Computed values

CsCl-type NiAl Σ9 (221)[1$\bar{1}$0] symmetric tilt grain boundary with interstitial F, solute concentration per unit boundary area: 1.35 nm⁻²
functional: r2SCAN meta-GGA
remark: a lower structure may exist
minimum F-Al distance: 1.81 Å
Bader charge on the fluorine solute: -1.03 e
expansion normal to the boundary relative to the clean boundary: 0.10 Å